## surface-bound SiO on silicon-terminated Mo$_{3}$Si(110)
rev-vdW-DF2 results
change in zero-point vibrational energy (ZPVE) upon adsorption: 0.05 eV
q$_{Bader}$(ads): -0.83 e
work function shift on adsorption at 1 adsorbate per 1.35 nm²: 0.14 eV
highest harmonic vibrational frequency of the adsorbate: 810 cm⁻¹

## Rh(cod)Cp adsorbed on Rh(211), cod: 1,5-cyclooctadiene
rev-vdW-DF2 results
change in zero-point vibrational energy (ZPVE) upon adsorption: -0.17 eV
q$_{Bader}$(ads): -0.20 e
work function shift on adsorption at 1 adsorbate per 1.78 nm²: -0.88 eV
highest harmonic vibrational frequency of the adsorbate: 3045 cm⁻¹

## CH$_{3}$I adsorbed on the Ru (0001) facet
rev-vdW-DF2 results
change in zero-point vibrational energy (ZPVE) upon adsorption: 0 eV
q$_{Bader}$(ads): 0.14 e
work function shift on adsorption at 1 adsorbate per 1.02 nm²: -0.95 eV
highest harmonic vibrational frequency of the adsorbate: 3105 cm⁻¹

## HCOOH adsorbed on the Mo (321) facet
rev-vdW-DF2 results
change in zero-point vibrational energy (ZPVE) upon adsorption: 0 eV
q$_{Bader}$(ads): -0.77 e
work function shift on adsorption at 1 adsorbate per 1.11 nm²: 0.02 eV
highest harmonic vibrational frequency of the adsorbate: 3480 cm⁻¹

## NH3 adsorbed on Ru/Si-terminated CsCl-type RuSi(110)
rev-vdW-DF2 results
change in zero-point vibrational energy (ZPVE) upon adsorption: 0.11 eV
q$_{Bader}$(ads): 0.14 e
work function shift on adsorption at 1 adsorbate per 0.97 nm²: -0.95 eV
highest harmonic vibrational frequency of the adsorbate: 3447 cm⁻¹

## RhF$_{4}$ on Al/Rh-terminated RhAl(110)
rev-vdW-DF2 results
change in zero-point vibrational energy (ZPVE) upon adsorption: 0.02 eV
q$_{Bader}$(ads): -2.24 e
work function shift on adsorption at 1 adsorbate per 1.01 nm²: 0.31 eV
highest harmonic vibrational frequency of the adsorbate: 386 cm⁻¹

## MoO$_{2}$ adsorbate on the Si termination of hexagonal MoSi$_{2}$(10$\bar{1}$1)
rev-vdW-DF2 results
change in zero-point vibrational energy (ZPVE) upon adsorption: 0.06 eV
q$_{Bader}$(ads): -1.82 e
work function shift on adsorption at 1 adsorbate per 1.07 nm²: -0.07 eV
highest harmonic vibrational frequency of the adsorbate: 625 cm⁻¹

## Ni(CO)4 adsorbed on Ni-terminated δ-Ni2Si(100) (axes b < a < c)
rev-vdW-DF2 results
remark: some starts fell apart, so it may be short-lived
change in zero-point vibrational energy (ZPVE) upon adsorption: 0 eV
q$_{Bader}$(ads): -0.36 e
work function shift on adsorption at 1 adsorbate per 1.05 nm²: 0.41 eV
highest harmonic vibrational frequency of the adsorbate: 2053 cm⁻¹

## AlH3(N(CH3)3) adsorbed on W(110)
rev-vdW-DF2 results
change in zero-point vibrational energy (ZPVE) upon adsorption: 0.07 eV
q$_{Bader}$(ads): 0.10 e
work function shift on adsorption at 1 adsorbate per 1.14 nm²: -2.01 eV
highest harmonic vibrational frequency of the adsorbate: 3047 cm⁻¹

## CH3N(CH3)CH2C(CH3)O adsorbed on Cu(111)
rev-vdW-DF2 results
change in zero-point vibrational energy (ZPVE) upon adsorption: 0.02 eV
q$_{Bader}$(ads): -0.03 e
work function shift on adsorption at 1 adsorbate per 0.9 nm²: -1.63 eV
highest harmonic vibrational frequency of the adsorbate: 3054 cm⁻¹

## SiF4 adsorbed on Si-terminated MnP-type RhSi(011) (axes b < a < c)
rev-vdW-DF2 results
change in zero-point vibrational energy (ZPVE) upon adsorption: 0.02 eV
q$_{Bader}$(ads): -0.06 e
work function shift on adsorption at 1 adsorbate per 1.58 nm²: 0.00 eV
highest harmonic vibrational frequency of the adsorbate: 977 cm⁻¹

## cyclo[CH$_{2}$CH$_{2}$CH$_{2}$CH$_{2}$CH$_{2}$CH$_{2}$CHCH](ads) on Ir(211)
rev-vdW-DF2 results
change in zero-point vibrational energy (ZPVE) upon adsorption: -0.03 eV
q$_{Bader}$(ads): -0.04 e
work function shift on adsorption at 1 adsorbate per 1.09 nm²: -0.92 eV
highest harmonic vibrational frequency of the adsorbate: 2998 cm⁻¹